{"formula": "Au₂MgSrGe₂ (11-20) surface", "sg": "P-3m1, trigonal", "case": "film thickness 4.4 Å", "xc": "HSE06", "calculated Eg [eV]": 0.00}
{"formula": "AgMg₂Sr", "case": "slab cut parallel to the (001) plane, roughly 13 Å in thickness, outermost Mg sites occupied by Li", "xc": "PBEsol", "calculated Eg [eV]": 0.00}
{"formula": "GaRh₂CaGe (100) surface", "sg": "I4mm, tetragonal", "case": "film thickness 8.3 Å", "xc": "HSE06", "calculated Eg [eV]": 0.00}
{"formula": "SnAg₃", "case": "slab cut parallel to the (100) plane, thickness ≈ 9 Å, indexed as {11-20} in the underlying hexagonal cell", "xc": "HSE06", "calculated Eg [eV]": 0.00}
{"formula": "Ba2MgF6", "sg": "P-3m1", "case": "(10-10) surface, 5.0 Å film", "xc": "HSE06", "calculated Eg [eV]": 6.27}
{"formula": "Y6SiTe3S2", "sg": "C2/m", "case": "(010) surface, 12.2 Å film", "xc": "PBEsol", "calculated Eg [eV]": 0.00}
{"formula": "NaFeGe2O6", "sg": "C2/c", "case": "(001) surface, 5.3 Å film", "xc": "HSE06", "remark": "not the ground state", "calculated Eg [eV]": 2.43}
{"formula": "Co₂YGe₂ (100) surface", "sg": "P4/nmm, tetragonal", "case": "film thickness 4.0 Å", "xc": "HSEsol", "calculated Eg [eV]": 0.00}
{"formula": "V₂CSn MAX phase (11-20) surface", "sg": "P6₃/mmc, hexagonal", "case": "film thickness 7.7 Å", "xc": "HSE06", "calculated Eg [eV]": 0.00}
{"formula": "RhV₄ (001) surface", "sg": "C2/m, monoclinic", "case": "film thickness 13.1 Å", "xc": "HSE06", "calculated Eg [eV]": 0.00}
{"formula": "Zn2Ge3O8", "sg": "C2/m", "case": "(100) surface, 4.8 Å film", "xc": "HISS", "calculated Eg [eV]": 5.69}
{"formula": "SnCuAg (110) surface", "sg": "F-43m, cubic", "case": "film thickness 4.3 Å", "xc": "HSE06", "calculated Eg [eV]": 0.00}
{"formula": "TiCu8", "sg": "I4/mmm", "case": "(110) surface, 10.9 Å film", "xc": "HSEsol", "calculated Eg [eV]": 0.00}
{"formula": "ilmenite-type MnNaCl₃", "xc": "PBEsol", "calculated Eg [eV]": 2.04}
{"formula": "Pt₂NbMg", "sg": "P4/mmm, tetragonal", "xc": "WC", "calculated Eg [eV]": 0.00}
{"formula": "BaAg2GaGe", "case": "(100) film, about 9 Å thick (on the ordered crystal's own axes), with Au for the outermost Ag", "xc": "AM05", "calculated Eg [eV]": 0.00}
{"formula": "PdPt₃ (0001) surface", "sg": "P6₃/mmc, hexagonal", "case": "film thickness 4.6 Å", "xc": "LDA", "calculated Eg [eV]": 0.00}
{"formula": "VCuK₂S₄ (100) surface", "sg": "Fddd, orthorhombic", "case": "film thickness 6.7 Å", "xc": "HSEsol", "calculated Eg [eV]": 0.34}
{"formula": "NiCeSb₂ (100) surface", "sg": "P4/nmm, tetragonal", "case": "film thickness 13.0 Å", "xc": "r²SCAN", "calculated Eg [eV]": 0.00}
{"formula": "La2Fe2CoPtB4", "sg": "C222", "xc": "HSEsol", "calculated Eg [eV]": 0.00}
{"formula": "Zn₂RbCsP₂ (11-20) surface", "sg": "P-3m1, trigonal", "case": "film thickness 10.2 Å", "xc": "HSE06", "calculated Eg [eV]": 1.84}
{"formula": "In₂Mg₂Co", "sg": "P4/mmm, tetragonal", "xc": "HSE06", "calculated Eg [eV]": 0.00}
{"formula": "Mo₂VTi₂", "case": "slab cut parallel to the (0001) plane, ~14 Å thick, indexed on the ordered crystal's axes", "xc": "TM", "calculated Eg [eV]": 0.00}
{"formula": "Ga₄Cu₂EuBa", "sg": "Amm2, orthorhombic", "xc": "HSE06", "calculated Eg [eV]": 0.00}